Calculated properties

GeIrP(110) slab (space group Pmn2_1, orthorhombic), 10.1 Å slab by HSE06 → calculated band gap 0.00 eV
Ag2MgPt5(100) slab (space group I4/mmm, tetragonal), 7.9 Å slab by r2SCAN+SOC (remark: doubtful: it includes the strain energy of another functional's geometry) → surface formation energy 1.73 J/m2
purple plague (AuAl2) (space group Fm-3m, cubic) by TM → density of states within about 0.4 eV of the Fermi energy 0.300 states/eV per atom
Bi2Hf3MnSc3 (space group P-62m, hexagonal), neutral hafnium vacancy defect, cell size N_atoms = 27 by PBEsol → max. displacement of host atoms 0.298 Å